{"compound": "(010)-oriented monoclinic Si2 Ti1 Zr1 surface", "space_group": "P21/m", "system": "3.7-Å-thick slab", "method": "GGA-PBEsol", "work function φ [eV]": 4.06}